First-principles data

## KBiZnTe3 (P21/m)
r2SCAN+rVV10 results
ΔE$_{hull}$: 29 meV per atom
cohesive energy of the solid: 2.75 eV/atom
density ρ: 5.53 g/cc
formation energy with SOC: -0.591 eV/atom

## Pd3Au4Zn (C2/m)
r²SCAN results
E$_{form}$: -0.16 eV/atom

## tetragonal TiPd$_{6}$Sn (P4/mmm)
r²SCAN results
titanium 3d occupation number per atom: 2.6
barycentre of the filled part of the Ti 3d band referenced to the Fermi energy: -2.78 eV
palladium 4d occupation number per atom: 9.3
barycentre of the filled part of the Pd 4d band referenced to the Fermi energy: -3.22 eV
tin 5s occupation number per atom: 1.4
barycentre of the filled part of the Sn 5s band referenced to the Fermi energy: -7.84 eV

## hexagonal Ti$_{5}$Sn$_{3}$N (P6$_{3}$/mcm)
r²SCAN results
Ti–N nearest-neighbor distance: 2.16 angstrom
minimum Ti–Ti interatomic distance: 2.71 angstrom
Ti–Sn nearest-neighbor distance: 2.79 angstrom

## tetragonal HfNi$_{8}$ (I4/mmm)
r²SCAN results
magnetisation μ$_{0M}$: 0.39 T
Fermi-level spin polarization: -70 %

## NaCrVSe4 (Pm)
r²SCAN results
average spin moment per Cr atom including induced moments: 2.6 μ_B
average spin moment per V atom including induced moments: 1.4 μ_B

## orthorhombic La$_{2}$CuAlSe$_{5}$ (Cmc2$_{1}$)
r²SCAN results
DOS effective mass m$_{d}$* of the conduction band: 1.1 m₀
effective density of states in the conduction band at 300 K: 2.8e+19 cm⁻³
energy distance from the lowest conduction band to the next: 0.23 eV
hole effective mass: 0.64 m₀
effective hole mass for density of states calculations: 0.85 m₀
effective density of states at the valence band edge at 300 K: 2e+19 cm⁻³

## BaSr2RuO6 (P21/c)
r²SCAN results
elastic constant C$_{46}$: -5.8 GPa